Computed values

r2SCAN+rVV10 predicts that the (100) surface plane of GaBr2 (gallium dibromide) [Pnna, No. 52] (terminated by Ga over half a layer of Br and 2 Br) has a surface energy γ of 0.16 J m⁻².